DFT results

[r²SCAN] chalcopyrite copper aluminium disulphide: Fröhlich coupling constant α_h = 0.72, electron Fröhlich coupling constant = 0.40
[r²SCAN] LiNbO2 in P63/mmc: Fröhlich coupling constant α_h = 0.80, electron Fröhlich coupling constant = 1.5